DFT results

Q: What does r²SCAN+rVV10 give for a Te dopant on an As site (Te$_{As}$) (7-fold site) in As2 Ca1 in Pnma, orthorhombic (substitution level 1/16) (remark: doubtful: it includes the strain energy of another functional's geometry)?
A: The substitution energy is 0.49 eV.

Q: What does PBEsol give for an In dopant on a Ge site (In$_{Ge}$) (site 2 of 3) in Ge4 Ir1 in P3$_{1}$21, trigonal (substitution level 1/24)?
A: The substitution energy is 0.50 eV.

Task: estimate the PBEsol result for a Ge dopant on an Al site (Ge$_{Al}$) (next to 1 As and 3 P) in ordered AlP$_{0.25}$As$_{0.25}$Sb$_{0.5}$ in R3m, rhombohedral (substitution level 1/16).
Answer: substitution energy 1.42 eV

Task: estimate the HSE06 result for a Hg dopant on an Al site (Hg$_{Al}$) in Al1 Ca2 Ni3 Si4 in P$\bar{4}$m2, tetragonal (substitution level 1/4) (remark: doubtful: it includes the strain energy of another functional's geometry).
Answer: substitution energy 1.20 eV

Task: estimate the PET-OMat-S (machine-learned potential) result for Pb substituting for Rh in RhBO3 in R-3c (1 in 8).
Answer: substitution energy 0.38 eV

Task: estimate the r2SCAN result for an In dopant on a Ti site (In$_{Ti}$) in LiNbO3-type ZnTiO$_{3}$ in R3c, rhombohedral (substitution level 1/14).
Answer: substitution energy 6.76 eV

Task: estimate the r²SCAN+D3(BJ) result for a Ga dopant on a Mg site (Ga$_{Mg}$) (6-fold site) in majindeite (Mg$_{2}$Mo$_{3}$O$_{8}$) (substitution level 1/4) (remark: doubtful: this method may have relaxed the cell to another structure than the given one).
Answer: substitution energy 2.24 eV

Q: What does MACE-MPA-0 (machine-learned potential) give for an I dopant on a Se site (I$_{Se}$) (site 1 of 8) in a sheet of ordered Hf$_{0.5}$Ti$_{0.5}$TaSe$_{4}$ (substitution level 1/32)?
A: The substitution energy is -0.06 eV.

Q: What does BEEF-vdW give for a Si dopant on an Al site (Si$_{Al}$) in ordered Ga$_{0.75}$Al$_{0.25}$P$_{0.25}$As$_{0.75}$ in Pmm2, orthorhombic (substitution level 1/4) (remark: doubtful: it includes the strain energy of another functional's geometry)?
A: The substitution energy is 1.93 eV.

Q: What does rVV10 give for a Si dopant on a P site (Si$_{P}$) in Ge2 P2 Sr1 in R$\bar{3}$m, rhombohedral (substitution level 1/14)?
A: The substitution energy is 1.11 eV.

Task: estimate the HSE06 result for Ce substituting for Th in K2SrThSe4 in P2/m (1 in 4).
Answer: substitution energy 0.49 eV

Q: What does HSE06 give for a Ti dopant on a Zr site (Ti$_{Zr}$) (next to 8 In, 1 Mg and 3 Zr) in In6 Mg1 Zr5 in P$\bar{1}$, triclinic (substitution level 1/10)?
A: The substitution energy is 0.45 eV.

Q: What does PET-MAD-S 1.6 (machine-learned potential) give for a Ga dopant on an Al site (Ga$_{Al}$) (9-fold site) in Al5 Pd1 in I4/mcm, tetragonal (substitution level 1/40)?
A: The substitution energy is 0.08 eV.

Q: What does LDA give for a Po dopant on a Te site (Po$_{Te}$) in ordered AgTe$_{0.5}$SSe$_{0.5}$ in Cc, monoclinic (substitution level 1/8) (remark: doubtful: it includes the strain energy of another functional's geometry)?
A: The substitution energy is -0.04 eV.

Q: What does PBEsol give for a Bi dopant on a Te site (Bi$_{Te}$) (next to 1 Hg and 3 Zn) in Be1 Hg3 Te6 Zn2 in Cm, monoclinic (substitution level 1/18)?
A: The substitution energy is 1.57 eV.

Q: What does HSE06 give for a Se dopant on an As site (Se$_{As}$) (site 2 of 4) in As2 Ba1 In2 in P2/m, monoclinic (substitution level 1/16) (remark: doubtful)?
A: The substitution energy is 0.02 eV.

Q: What does PBEsol give for a B dopant on a C site (B$_{C}$) in C1 Mg2 Rh6 in Fm$\bar{3}$m, cubic (substitution level 1/4)?
A: The substitution energy is -0.62 eV.

Q: What does PBEsol give for a Pd dopant on a Zn site (Pd$_{Zn}$) in wurtz-stannite Cu$_{2}$ZnSiS$_{4}$ (substitution level 1/4)?
A: The substitution energy is 1.77 eV.

Task: estimate the r²SCAN+D3(BJ) result for a Zn dopant on a Hg site (Zn$_{Hg}$) (site 2 of 2) in ordered Cd$_{0.5}$Hg$_{0.5}$Te in P3m1, trigonal (substitution level 1/8).
Answer: substitution energy -0.64 eV

Q: What does r²SCAN+rVV10 give for a N dopant on a P site (N$_{P}$) in P1 Ta1 in I4$_{1}$md, tetragonal (substitution level 1/18)?
A: The substitution energy is 1.11 eV.

Task: estimate the HSE06 result for a Br dopant on a Te site (Br$_{Te}$) (site 3 of 4) in Cd5 Mg1 Se2 Te4 in P3m1, trigonal (substitution level 1/12).
Answer: substitution energy 0.82 eV

Q: What does HSE06 give for a zinc dopant on a boron site (site 1 of 2) in InAl₃B₂As₆ in P1 (1 in every 8 substituted) (remark: doubtful: it includes the strain energy of another functional's geometry)?
A: The substitution energy is -1.79 eV.

Q: What does optB88-vdW give for a La dopant on a Ta site (La$_{Ta}$) (site 1 of 2) in 6R-TaSe$_{2}$ in R3m, rhombohedral (substitution level 1/8) (remark: doubtful: it includes the strain energy of another functional's geometry)?
A: The substitution energy is -0.32 eV.

Task: estimate the HSE06 result for Pb substituting for Sn in Ru4Zn2SnGe in P4/mmm (1 in 4).
Answer: substitution energy 1.54 eV

Task: estimate the r2SCAN result for a P dopant on a vanadium site (P$_{V}$) in zircon ScVO$_{4}$ (substitution level 1/6).
Answer: substitution energy 0.01 eV

Q: What does r2SCAN give for P substituting for C (next to 1 Si) in SnSi4C3Ge2 in P3m1 (1 in 9)?
A: The substitution energy is 0.78 eV.

Q: What does BEEF-vdW give for a Sb dopant on a Se site (Sb$_{Se}$) (next to 3 Cu and 1 Ta) in ordered Cu$_{3}$Ta$_{0.5}$Nb$_{0.5}$Se$_{4}$ in I$\bar{4}$m2, tetragonal (substitution level 1/16) (remark: doubtful: it includes the strain energy of another functional's geometry)?
A: The substitution energy is 1.90 eV.

Q: What does HSE06 give for a Ta dopant on a Zr site (Ta$_{Zr}$) (site 3 of 3) in Al1 Ru6 Zr5 in C2/m, monoclinic (substitution level 1/10)?
A: The substitution energy is 0.29 eV.

Task: estimate the r2SCAN result for an Al dopant on a Pt site (Al$_{Pt}$) in Ca2 Pt3 Sn1 in R$\bar{3}$m, rhombohedral (substitution level 1/12).
Answer: substitution energy 0.49 eV

Task: estimate the PBEsol result for a Fe dopant on a Ni site (Fe$_{Ni}$) in Ca1 Ni4 Sn2 in I4/mcm, tetragonal (substitution level 1/16) (remark: doubtful).
Answer: substitution energy 0.89 eV

Q: What does HSE06 give for a Cl dopant on a F site (Cl$_{F}$) in Ag1 F3 in Im$\bar{3}$, cubic (substitution level 1/24) (remark: doubtful: it includes the strain energy of another functional's geometry)?
A: The substitution energy is 1.26 eV.

Q: What does PBEsol give for a Pb dopant on a Sn site (Pb$_{Sn}$) in Ag1 Sb1 Sn2 in R$\bar{3}$m, rhombohedral (substitution level 1/14)?
A: The substitution energy is 0.18 eV.